| Compound | Symmetry | Method | Elastic Debye temperature [K] |
|---|---|---|---|
| Ag$_2$Ga$_2$GeO$_6$ | C2/m | MACE-MPA-0+D3(BJ) (machine-learned potential) | 353.1 |
| NbS | P-6m2 | r²SCAN | 530.2 |
| In$_4$N$_2$PSb | P-4m2 | GGA-PBEsol | 189.9 |
| CdPb$_4$S$_5$ | I4 | GGA-PBEsol | 216.9 |
| MgScZr | I4mm | GGA-PBEsol | 342.0 |
| CuHfRh$_2$ | P4/mmm | HSE06 | 365.9 |
| FeIr$_2$Mo | I-4m2 | GGA-PBEsol | 468.0 |
| Nb3Al5 | Cmmm | GAM | 524.3 |
| CuGeNi | Amm2 | GGA-PBEsol | 350.8 |
| Mg2SrS3 | P-3m1 | LDA | 447.2 |
| LaOPZn | R-3m | HSE03 | 393.5 |
| B$_4$Ca$_2$Ni$_2$Rh$_3$ | Fmmm | GGA-PBEsol | 502.0 |
| Al$_2$Ru$_3$Si | Cmmm | GGA-PBEsol | 553.8 |
| Cd$_2$MgS$_4$Zn | Pm | MACE-MPA-0 (machine-learned potential) | 257.5 |
| SrHfPd2 | P4/mmm | GGA-PBEsol | 228.7 |
| Pd$_2$SrZn | R-3m | GGA-PBEsol | 238.3 |